- the aqueous cleavage of the Si-N bond of SiH(NH2)2-NHSiH3 (a cluster model of hydrogen-rich nitride or polysilazane) by F⁻, 3 further explicit waters, etchant at 1 mol/L, associative path: ωB97M-V/C-PCM//B3LYP-D4 (remark: this method missed its lab check; ωB97M-V's Si-N barriers are far below those from measured etch rates) activation free energy at 25 °C (largest rise from the reactants or any earlier minimum) 71.0 kJ/mol, log10 of the Eyring rate constant per bond (s⁻¹) at 25 °C and 1 M etchant 0.4
- pair of neutral Ti and Zr atoms in vacuum, energies in the center-of-mass system, collision at zero impact parameter, lowest state found: scalar-relativistic r²SCAN (remark: not checked against measurements) classical turning point at 1000 eV 0.573 Å, classical turning point at 3000 eV 0.3938 Å
- electron-induced dipolar dissociation of gaseous TaF4(NCO) into F⁻ and TaF3(NCO)⁺: B2GP-PLYP-D3(BJ)//ωB97X-D3(BJ) (remark: not checked against measurements) thermochemical threshold Eth(0 K) 9.71 eV
- chlorinated monoclinic HfO2(-111) surface at a Cl coverage of 9.2 nm⁻², reaction Hf* + 4 Cl* + CO(g) → Hf vacancy + HfCl4(CO)(g) at a top Hf atom (originally bonded to 4 O and 3 Cl), lateral cell area of 1.31 nm²: ωB97M-V//r²SCAN+rVV10 (remark: not checked against measurements; includes the strain of a crowded layer; may include a rearrangement of the surface) overall reaction energy per removed atom 1.53 eV
- C in Fd-3m, N on C's site next to N on C's site, charge 0, atom: C with 4 C at 1.52 to 1.55 Å, 2.3 Å from the defect: PBEsol ΔSCF on r²SCAN geometries (remark: such values missed their lab check) C 1s core-level shift relative to the perfect crystal -0.21 eV
- initially unpassivated copper (111) surface with sulfur adsorbed to an areal density of 9.1 atoms/nm², lateral cell area of 0.66 nm²: r²SCAN+rVV10 (remark: a rebuilt layer, which a real surface needn't reach) mean net atomic charge (Bader) of added S with 7 Cu neighbours -0.73 e, d(S-Cu), mean for added S bonded to 7 Cu 2.402 Å
- am-Ga2O3, O atom (bonded to 3 Ga; 3.02 Å from the defect) at an O vacancy holding one H (charge -1; as H on metal; the missing O was bonded to 3 Ga; nearest metals Ga at 1.7 Å, Ga at 1.9 Å, Ga at 2.3 Å, Ga at 3.4 Å and Ga at 3.6 Å): r2SCAN (remark: not checked against measurements; a learned potential made the glass; metals trap two of the electrons, and in HSE06 such forms are almost never as stable as charge +1; without the cell's charged background, about 0.2 eV higher per unit of positive charge; with the core hole its sign may differ) O 1s binding energy shift in the initial-state approximation, relative to the O mean in the pristine film 0.60 eV, O 1s binding energy shift in the initial-state approximation, relative to the same atom without the defect 0.04 eV
- CCHCH(C)O(ads) → CCHO(ads) + CHC(ads) on Ir(211): harmonic transition-state theory on r²SCAN+rVV10//rev-vdW-DF2 (remark: the same calculation in rev-vdW-DF2 missed its lab check on barriers) log10 of the forward rate coefficient in s⁻¹ at 200 °C 6.6, log10 of the forward rate coefficient in s⁻¹ at 300 °C 7.9, log10 of the forward rate coefficient in s⁻¹ at 400 °C 8.8, log10 kb (s⁻¹ per site, unit coverages) at 300 °C -2.9
- 4H-carborundum in #186, vacancy–F complex (V_C–F_C), ground-state configuration in each charge state: r2SCAN (remark: not checked against measurements) lowest eigenvalue of the elastic dipole tensor in charge state +1, with the Fermi level at the VBM (positive for lattice expansion) -16.1 eV, elastic dipole P_mid (intermediate eigenvalue, positive for outward expansion of the crystal), charge +1, EF = VBM 7.2 eV, largest principal value of the elastic dipole tensor in charge state +1 with the Fermi level at the VBM (positive for lattice expansion) 23.8 eV
- amorphous Al2O3 with 7.2 OH per 100 Å² of surface, reaction HfCpCl3 → Hf(C5H5)Cl2* + Cl* (with one of the surface's OH pulled off it and onto the Hf in the product's settled form; HfCpCl3 = trichloro(cyclopentadienyl)hafnium), surface cell area 1.11 nm², p = 10 Pa: transition-state theory on r²SCAN+rVV10 (remark: this method missed its lab check on sticking probabilities; includes a surface proton's move; one patch of a glass that a learned potential made; other bonds change too; the saddle may be that of another motion; the slab has a lower form) log10 of the prefactor of the reaction from the adsorbed state in s⁻¹ at 250 °C 11.9, log10[k(250 °C)/s⁻¹] for the adsorbed precursor state reacting 3.0
- clean (110) surface of NiAl, surface Ni atom (bonded to 6 Al and 3 Ni, and to O of the adsorbate; 0.2 Å below the adsorbate-free surface's top heavy atom) beside intact adsorbed SO2, at a coverage of 1.08/nm²: r²SCAN+rVV10 Ni-Al bond length (min) 2.29 Å, length of the longest nickel–aluminum bond 2.69 Å, shortest Ni-Ni bond distance 2.67 Å, longest Ni–Ni bond length 2.76 Å, length of the Ni-O bond to the adsorbed species 2.20 Å
- HF-induced splitting of Si(OSiH3)(OH)2-OH (SiO2 model cluster) at its Si–O bond with H3O⁺ as co-reactant under aqueous conditions, with 3 extra water molecules treated explicitly, 1 mol L⁻¹ preassembled etchant, via an associative pathway: ωB97M-V/SMD//B3LYP-D4 (remark: this method missed its lab check) relative Gibbs energy of the pre-reactive complex (25 °C, separated reactants as zero) 30.2 kJ/mol, G(TS1) − ΣG(isolated reactants) at 25 °C (Si–F bond formation and 3 H transfers) 63.8 kJ/mol, free energy ΔG of the reaction intermediate referenced to infinitely separated reactants (adduct, 25 °C) 15.5 kJ/mol, ΔG‡(TS2) with respect to the separated reactants for Si–O bond scission at 25 °C 23.1 kJ/mol, Gibbs energy ΔG of the post-reactive complex relative to the reactants at infinite separation (25 °C) -8.0 kJ/mol
- gaseous CF2ClCF2: ωB97M-V//ωB97X-D3(BJ) (remark: not checked against measurements) adiabatic IP 8.85 eV
- SiF4 adsorbed on AlN(0001), with NH2 on three in four of the top Al atoms and NH3 on the rest, coverage 1.00 per nm², intact: rev-vdW-DF2//r²SCAN+rVV10 (remark: not checked against measurements; the slab has an unscreened polarization field) adsorption energy, negative when adsorption is favourable -0.24 eV
- pair of neutral Zr and Tc atoms in vacuum, energies in the center-of-mass system, collision at zero impact parameter, lowest state found: scalar-relativistic r²SCAN (remark: not checked against measurements; r2SCAN's free Zr atom has a configuration that isn't the lowest in CCSD(T); r2SCAN's free Tc atom has a configuration that isn't the lowest in CCSD(T)) classical turning point at 1 eV 1.614 Å, classical turning point at 3 eV 1.568 Å, classical turning point at 10 eV 1.470 Å, classical turning point at 30 eV 1.322 Å, classical turning point at 100 eV 1.111 Å, classical turning point at 300 eV 0.902 Å
- a free-standing (111) film of 5 cation layers cut from monoclinic (P21/c) ZrO2, with 4 × (O replaced by 2 F) on each face per 49 Å² cell: r²SCAN+rVV10 (remark: not checked against measurements) surface energy γ (mean of both faces, relative to the crystal and free HF and H2O at 0 K) -0.8 J/m², E_rel w.r.t. bulk monoclinic P21/c, HF(g) and H2O(g) at 0 K -261.8 meV per cation, ΔE per O → 2 F exchange vs. the bare slab (HF in, H2O out, negative if favorable) -1.860 eV, magnitude of the vacuum-level step across the film 0.00 eV, Δ(E_vac − E_VBM) relative to the bare film (bulk VBM, mean of the two faces) 2.58 eV